DFT results

Crystal	Case	Method	Remark	Result
O62.5Al25Hf12.5 glass	Cu in an interstitial position (Cu_i), site-averaged	DFT-HSE06	this method missed its lab check; a learned potential made the glass; only 3 of 6 sites gave a value	vertical level above valence band (charge +3 to +2) 1.43 eV; vertical level below conduction band (charge +3 to +2) 4.35 eV
Si52N28C20 glass (2.580 g/cc)	-	r²SCAN with HSE06's shift	a learned potential made the glass; this method failed a lab check: refractive index	refractive index at 633 nm 2.748